With r2SCAN, we obtain for a peroxo species hosting self-trapped holes (charge state +2) in amorphous In-Ga-Zn-O (cation composition 1:1:2) (charge +2, as a peroxide ion, with O bonded to Zn at 1.97 Å, Zn at 2.06 Å, In at 2.29 Å, and O bonded to Zn at 2.03 Å, In at 2.32 Å, In at 2.40 Å) (remark: a learned potential made the glass; the holes would rather be in the valence band) a O-O bond length of 1.521 Å, a highest harmonic wavenumber of the defect's atoms, with the host held of 798 cm-1 and a mean Bader charge of that O of -0.72 e.
With r2SCAN, we obtain for an O atom (bonded to 2 In and 1 Zn at 1.83 to 2.17 Å) in amorphous indium gallium zinc oxide with an atomic ratio of In:Ga:Zn = 2:1:1 (defect-free quenched configuration #1) (remark: such values missed their lab check; a learned potential made the glass) a quadrupole coupling C_Q of ¹⁷O of 4.76 MHz and a field-gradient asymmetry η of 0.24.
Calculations on the gas-phase reaction Al(N(CH3)2)2(EtCp) → Al(cyclo[C(CH2CH2)CHCHCHCH])(N(CH3)2) + HN(CH3)2 with ωB97M(2)//PBE0-D3(BJ) (remark: the same calculation in ωB97M-V missed its lab check on main-group barriers; a bond opens before this saddle, over an unknown barrier) yield an activation enthalpy at 298 K (one step) of 162.6 kJ/mol.
Calculations on wurtzite AlN in which Si replaces 8.33% of the cations and C replaces 8.33% of the anions (σ = 0, single SQS configuration, Al₄₄Si₄C₄N₄₄) with PBEsol (remark: the same calculation in r2SCAN+rVV10 missed its lab check) yield an optical permittivity perpendicular to c of 4.75 and an optical permittivity along c of 5.00.